{"compound": "aluminum antimonide", "space_group": "F-43m", "system": "C_Sb at the Al core of the 30° Shockley partial dislocation, Burgers vector 1/6⟨112⟩, line along ⟨110⟩, glide plane (111), core structure: glide set, with its core atoms paired along the line, one defect per 17.5 Å of line", "method": "r2SCAN", "nearest-neighbor distance of C at the dislocation core, charge state -1 [Å]": 2.02, "Löwdin charge on C at the dislocation core in charge state -1 [e]": -1.03, "core-centre distance of the minimum-energy site, charge -1 [Å]": 6.7, "excess Voronoi volume of its most stable site in the clean dislocation core, for charge state -1 [%]": -2.4}